First-principles data

barium hexafluoronickelate(IV) [No. 166], ε_biax = +3% in the (0001) plane | DD-r2SCANH | calculated smallest direct gap 6.097 eV
Co5Ni3 [No. 65] | SevenNet-0 (machine-learned potential) | formation energy 0.02 eV/atom
MnCu4Al5 [No. 123], ε_biax = -2.25% in the (100) plane | GGA-PBEsol | magnetic moment 0.10 μB/atom
BaLaTi2N5 [No. 123] | SCAN | density of states within about 0.2 eV of the Fermi level 0.592 states/eV per atom